Calculated properties

At the DFT (PBE) level, a two-dimensional crystal of SnSSe (uniaxial strain of +0.75% in the sheet plane, transverse to the shortest primitive vector) shows a CBM effective mass of 0.36 mₑ. According to GLLB-SC, 1T-hafnium disulfide in P-3m1 has a CBM effective mass of 0.62 mₑ.